Simulation summary

Formula & System & Theory & Remark & Ru 3d5/2 chemical shift referenced to the substrate's own Ru 3d5/2 line [eV] \\
\hline
pristine RuAl (110) facet & surface Ru atom (bonded to 6 Al and 4 Ru, and to 2 C of the adsorbate; 0.2 Å above the adsorbate-free surface's top heavy atom) beside intact adsorbed tricarbonyl(1,3-cyclohexadiene)ruthenium, adsorbed at a surface density of 1.00 × 10¹⁴ per cm² & PBEsol ΔSCF on r²SCAN+rVV10 geometries & its lab check passed, but had no case like this & 0.56 \\